Computed values

H₂O on the bare copper (100) surface, molecularly adsorbed at 0.99 per nm²; RPBE (remark: the same calculation in r2SCAN+rVV10 missed its lab check); adsorption energy (negative if bound) -0.07 eV
amorphous 1:3:6 indium-gallium-zinc oxide, O atom (bonded to 1 In, 1 Ga and 2 Zn; 3.47 Å from the defect) at an O vacancy holding one H (charge +1; as H on metal; the missing O was bonded to 2 In, 1 Ga and 1 Zn; nearest metals In at 1.8 Å, Zn at 2.2 Å, Ga at 2.2 Å, In at 2.5 Å and Zn at 3.4 Å); r2SCAN (remark: not checked against measurements; a learned potential made the glass; includes a lasting rearrangement of the glass; without the cell's charged background, about 0.2 eV higher per unit of positive charge; with the core hole its sign may differ); O 1s BE shift (initial state only) vs. mean O BE of the defect-free film -0.05 eV; O 1s binding energy shift in the initial-state approximation, relative to the same atom without the defect 0.11 eV
I transfer from adsorbed SiI₂CH₂CHCH₂ to the Ni/Si-terminated NiSi(010) surface (unit cell with b < a < c) to give SiICH₂CHCH₂* and I*; RPBE//rev-vdW-DF2 (remark: not checked against measurements); ΔrE for separately adsorbed species -0.22 eV
model native oxide of Mo: a-MoO₃, 4.1 OH nm⁻², reaction OH* + BuPO3H2 → O2P(OH)Bu* + H2O (BuPO3H2 = butylphosphonic acid), at a gas pressure of 10 Pa, in a 1.46 nm² simulation cell; transition-state theory on HSE06-D3(BJ)//r2SCAN+rVV10 (remark: r2SCAN+rVV10 missed its lab check on sticking probabilities; a higher saddle may lie on the way; no saddle was found; one patch of a glass that a learned potential made; the path is probably at a poor site); base-10 logarithm of the per-site net rate in s⁻¹ at 150 °C, assuming no competing reactions 1.1; base-10 logarithm of the per-site net rate in s⁻¹ at 250 °C, assuming no competing reactions 3.6; base-10 logarithm of the per-site net rate in s⁻¹ at 350 °C, assuming no competing reactions 3.2; base-10 logarithm of the per-site net rate in s⁻¹ at 450 °C, assuming no competing reactions 2.8
(101̄4) facet of NiCl₂, reaction Ni* + 2 Cl* + en(g) → Ni vacancy + NiCl2(en)(g) (en = ethylenediamine) at a top Ni atom (originally bonded to 5 Cl), 1.44 nm^2 surface supercell; ωB97M-V//r2SCAN+rVV10 (remark: not checked against measurements); overall reaction energy per removed atom 1.12 eV
two-atom system of uncharged S and W in free space, lowest electronic state identified; scalar-relativistic r2SCAN; energy of the highest occupied orbital at an internuclear distance of 0.6 Å -4.28 eV; energy of the highest occupied orbital at an internuclear distance of 0.7 Å -4.05 eV; energy of the highest occupied orbital at an internuclear distance of 0.8 Å -4.39 eV; energy of the highest occupied orbital at an internuclear distance of 0.9 Å -4.49 eV; energy of the highest occupied orbital at an internuclear distance of 1 Å -4.59 eV; energy of the highest occupied orbital at an internuclear distance of 1.1 Å -3.67 eV
unsupported (1̄01) nanosheet comprising 8 cationic layers of m-Hf₀.₅Zr₀.₅O₂ (P21/c), clean slab, biaxial strain ε = -1.5%, Hf planes alternating with Zr planes; r2SCAN+rVV10 (remark: not checked against measurements); interlayer spacing between cation layers 1 and 2 (numbered from the surface, averaged over both faces) 1.899 Å; interlayer spacing between cation layers 2 and 3 (numbered from the surface, averaged over both faces) 2.041 Å; interlayer spacing between cation layers 3 and 4 (numbered from the surface, averaged over both faces) 2.046 Å; interlayer spacing between cation layers 4 and 5 (numbered from the surface, averaged over both faces) 2.006 Å
aqueous cleavage of the Si-N bond of Si(NH2)2(OH)-NHSiH3 (a cluster model of silicon nitride) by H2O2 (keeping its O-O bond), 3 additional explicit H₂O, etchant at 1 mol L⁻¹, associative reaction path; PBE0-D3(BJ)/SMD//B3LYP-D4 (remark: this method missed its lab check; in ωB97M-V/SMD it lies below a neighboring minimum, so is no barrier from that side); ΔG(separated reactants → TS2) at 25 °C (H transfer) 14.6 kJ/mol
CrB-type HfAl; r2SCAN (remark: not checked against measurements); G/A (ballistic) across (111) 0.730 ×10¹⁵ S/m²; ballistic conductance per area, mean over all planes 0.595 ×10¹⁵ S/m²
amorphous Si2N2O with 1.7 NH2, 3.4 OH and 3.4 NH per nm², O atom (in C5HF6O2, which has no bond to the surface; bonded to C; accepting an H bond from O; one of 2 alike) of reacted hexafluoroacetylacetone (enol) (split into C5HF6O2 (with no bond to the surface) and H (on N)), coverage 0.85 per nm²; r2SCAN+rVV10 (remark: one small patch, and a learned potential made the glass; the surface is metastable, as it has a lower form; other products may be lower); O–C bond length 1.24 Å; H···A contact length of the accepted hydrogen bond (D = O) 1.96 Å; height relative to the topmost heavy atom of the surface before adsorption 0.2 Å
gas-phase reaction [BCl2(NMe2)]2 → 2 BCl2(NMe2); ωB97M(2)//PBE0-D3(BJ) (remark: not checked against measurements); enthalpy of dissociation at 298 K 71.2 kJ/mol
reaction Ru(CH3NC(CH3)NCH2)(Me-amd)(CO)2* → Ru(Me-amd)(CO)2* + CH3NC(CH3)NCH2* on Ru/Si-terminated CsCl-type RuSi(110), Me-amd: N,N'-dimethylacetamidinate; harmonic transition-state theory on r2SCAN+rVV10//rev-vdW-DF2 (remark: the same calculation in rev-vdW-DF2 missed its lab check on barriers); log10 k_fwd (s⁻¹) at 200 °C 3.1; log10 k_fwd (s⁻¹) at 300 °C 5.0; log10 k_fwd (s⁻¹) at 400 °C 6.3; common logarithm of the rate constant of the back reaction in s⁻¹ per site, at 300 °C and unit coverages -2.8
indium zinc oxide (amorphous, 2 In per 1 Zn), Zn atom (with a share of the trapped electrons; neighbours O at 1.98, 2.00 and 2.09 Å; nearest metal In at 2.58 Å; 1.82 Å from the defect) at an O vacancy (charge 0; the missing O was bonded to 3 In and 1 Zn; nearest metals In at 1.7 Å, Zn at 1.8 Å, In at 2.2 Å, In at 3.0 Å and In at 3.3 Å); r2SCAN (remark: a learned potential made the glass; it may ionize in a larger cell); number of s electrons gained within the atom's sphere on introducing the defect 0.06
two-atom system of uncharged Ag and Hg in free space, collision treated classically, repulsive wall only, lowest state found, as a function of relative translational energy; scalar-relativistic CCSD(T) (remark: not checked against measurements; less sure, as one determinant describes the pair poorly); transport cross section at 300 eV 3.76 Å²
titanium diboride (P6/mmm, no. 191), vacancy-mediated Si diffusion, substituting for Ti, as a complex with a vacant Ti site; PBEsol on r2SCAN geometries (remark: not checked against measurements; an upper bound; activation energies built on it missed their lab check); migration energy in the (001) plane 5.00 eV; upper bound on the migration barrier for three-dimensional diffusion 9.13 eV; peak energy of the highest impurity–vacancy exchange step, measured from the most strongly bound impurity–vacancy pair 0.30 eV
the aqueous cleavage of the Si-H bond of Si(SiH3)(OH)2-H (a cluster model of silicon) by HF2⁻, 3 further explicit waters, etchant at 1 mol/L, associative path; ωB97M-V/SMD//B3LYP-D4 (remark: this method missed its lab check); ΔG‡ at 25 °C (maximum rise in G from the reactants or any prior minimum) 49.1 kJ/mol; log₁₀(k_TST/s⁻¹) per bond (25 °C, [etchant] = 1 M) 4.2; log k2 (Eyring, per bond, k2 in M⁻¹ s⁻¹, 25 °C, infinite dilution) 4.2
one He atom on free-standing monolayer h-BN with a ten-atom hole (two fused rings) whose 8 rim atoms each carry one H, the relaxed defect's two sides differ, and one is called the upper, in its physisorption well on the upper side; r2SCAN+rVV10; largest shift in position of a sheet atom 0.20 Å; net spin magnetisation 0.00 μ_B
diamond cubic Si (Fd-3m), Sb on Si's site next to interstitial Si, charge 0, spin 1/2, about Cs symmetry, nucleus: Si with 4 Si at 2.33 to 2.40 Å, 3.21 Å from the atom with the most spin, mean of 2 alike; DD-PBE0 on HSE06 geometries; N↑ − N↓ in the atom's Voronoi cell 0.020 electrons
gaseous CuCp(thf), name: (cyclopentadienyl)(tetrahydrofuran)copper; ωB97M-V//ωB97X-D3(BJ); change in cation energy upon geometry optimization from the neutral structure -0.44 eV
amorphous SiBCN network in which 8% of the atoms are hydrogen (simulation cell Si₂₈B₂₄N₅₄C₈H₁₀), reaction Si-C + H2 → Si-H + H-C of one molecule with one Si-C bond, a single typical 1.96 Å bond between the attacked Si (bound to 3 N, 1 C) and the leaving C (bound to 1 B, 3 Si, angles to the bond 80°, 108°, 134°); transition-state theory on r2SCAN+rVV10 (remark: not checked against measurements; the glass is a bond-switching model; other bonds change too; no tunnelling or back reaction); log₁₀(k0/s⁻¹) at 25 °C, with the zero-point term absorbed into the prefactor k0 13.7; log₁₀(k0/s⁻¹) at 400 °C, with the zero-point term absorbed into the prefactor k0 13.4; log₁₀(k0/s⁻¹) at 900 °C, with the zero-point term absorbed into the prefactor k0 13.2
CH₃N* → CH₂N* + H* on the Mo/Si-terminated (110) surface of tetragonal MoSi₂; harmonic transition-state theory on RPBE//rev-vdW-DF2; log10 k_fwd (s⁻¹) at 200 °C 4.0; log10 k_fwd (s⁻¹) at 300 °C 5.4; log10 k_fwd (s⁻¹) at 400 °C 6.4; common logarithm of the rate constant of the back reaction in s⁻¹ per site, at 300 °C and unit coverages 9.2
Si_Al in an amorphous-Al₂O₃ stack between Mo(110) electrodes carrying 6.2×10¹⁴ additional O per cm², site 2.9 Å from the electrode's outer plane (interface 1), 5 O neighbours, 8.9×10¹³ /cm²; HSE06 (remark: one site in one model; includes another atom's leaving its site; includes a wider rearrangement of the stack; only its sign was checked against measurements); ΔSBH for electrons (positive = increase in effective work function) -0.29 eV
zinc(II) oxide, P incorporated on the O sublattice, charge 0, spin 1/2, about C1 symmetry, nucleus: Zn with 3 O at 1.95 to 1.98 Å and 1 P at 2.29 Å, 2.29 Å from the atom with the most spin; PBEsol on HSE06 geometries; zinc-67 nuclear quadrupole coupling constant (NQCC) 14.6 MHz; N↑ − N↓ in the atom's Voronoi cell 0.052 electrons
iridium (Fm3̄m, no. 225), randomly distributed Al_Ir substitutional defects, 12.0 defects per 100 lattice sites, static lattice, directionally averaged; LDA + Kubo-Greenwood on PBEsol geometries (remark: not checked against measurements; spin-orbit coupling, which is left out, would probably raise it); ρ_res 50.6 uOhm cm; ratio of residual resistivity ρ0 to defect content 4.2 μΩ cm per % of sites